Calculated properties

Within SCAN, C2H5O3Re in P2_1/c (under 6 GPa) is found to have an effective mass of electrons of 3.15 m₀. Within r2SCAN, ZrTi2Pt3Si3 in P3m1 (+1% biaxial strain in the (0001) plane) is found to have an effective mass of electrons of 0.52 m₀. CaF2 in Fm-3m (-3% biaxial strain in the (110) plane) was studied in r2SCAN, where its effective mass of electrons equals 0.57 m₀. Within r²SCAN+D3(BJ), C14H8N2Se3 in Pca21 (at 8 GPa) (remark: doubtful: the cell isn't fully relaxed) is found to have an effective mass of electrons of 1.74 m₀. Na2H4InO4Br in P4/nmm was studied in PBEsol, where its effective mass of electrons equals 0.41 m₀. Within r2SCAN, Na4AgI5 in R-3m is found to have an effective mass of electrons of 0.32 m₀. Mg2Cd3ZnO6 in P2/m (ε = -1.5% along [010], all other strain components zero) was studied in r2SCAN, where its effective mass of electrons equals 0.22 m₀. Within r2SCAN, orthorhombic cadmium diphosphide (under 1 GPa) is found to have an effective mass of electrons of 0.50 m₀. LaCoH6 in R-3m was studied in r2SCAN, where its effective mass of electrons equals 0.74 m₀. Within PBEsol, Sr2Nb2O7 in Cmc21 (-4.5% biaxial strain in the (001) plane) is found to have an effective mass of electrons of 1.74 m₀. Within PBEsol, Li2Al2SiS6 in Cc (on the lattice of Li2Ga2SiS6) is found to have an effective mass of electrons of 0.41 m₀. Mg2CuAlS4 in I-42m (in the unit cell of Mg2CuAlSe4) was studied in r2SCAN, where its effective mass of electrons equals 0.24 m₀. MgHgZn2O4 in I-42m was studied in HSE06, where its effective mass of electrons equals 0.24 m₀. Within rVV10, C6H9N3S2 in P2_1 (under 1.5 GPa) is found to have an effective mass of electrons of 1.98 m₀. Cd2Mg3S3Se2 in Imm2 ((010)-plane biaxial strain: +1.6%) was studied in BEEF-vdW, where its effective mass of electrons equals 0.20 m₀. tetragonal strontium zirconate in I4/mcm was studied in PBEsol, where its effective mass of electrons equals 0.69 m₀. scandium oxyfluoride (ScOF) in Pmmn was studied in vdW-DF-cx (remark: doubtful), where its effective mass of electrons equals 1.78 m₀. ordered InTe0.5Se0.5 in Fmmm was studied in mBJ, where its effective mass of electrons equals 0.67 m₀. Within r2SCAN, mercury tungstate (HgWO4) in I4_1/a is found to have an effective mass of electrons of 0.57 m₀. Within PBEsol, Rb2AgTlF6 in C2/m (ε_[100] = -2%, uniaxial) is found to have an effective mass of electrons of 0.51 m₀. Within r²SCAN+D4, C14H10In2Cl4O4 in P-1 (remark: doubtful) is found to have an effective mass of electrons of 3.93 m₀. Within r²SCAN+D3(BJ), C6H8B2Te4 in P-1 (under 1 GPa) is found to have an effective mass of electrons of 1.16 m₀. Within r2SCAN, Cs2BaCdAs2 in I4mm is found to have an effective mass of electrons of 0.19 m₀. Within LDA, K4NaLiB2P4 in Cm (at 3 GPa) is found to have an effective mass of electrons of 0.85 m₀. MgLi2SnS4 in I-42m was studied in PBEsol, where its effective mass of electrons equals 0.32 m₀. Within r2SCAN, K4CuAgSbBi in Cm is found to have an effective mass of electrons of 0.34 m₀. Cs4AuI2Cl in P-1 (in the unit cell of Rb4AuI2Cl) was studied in r2SCAN (remark: doubtful), where its effective mass of electrons equals 0.77 m₀. C8H8N2O2 in C2/c was studied in r²SCAN+D3(BJ), where its effective mass of electrons equals 2.20 m₀. C2H7N3S2 in P-1 was studied in r²SCAN+rVV10, where its effective mass of electrons equals 1.58 m₀. Within rev-vdW-DF2, InSH in Pm (ε_[001] = -1%, uniaxial) is found to have an effective mass of electrons of 0.31 m₀. PbHfSiO5 in C2/c (-0.75% biaxial strain in the (100) plane) was studied in HSE06 (remark: doubtful), where its effective mass of electrons equals 1.32 m₀. Na2HgGeS4 in I-42m was studied in PBEsol, where its effective mass of electrons equals 0.22 m₀.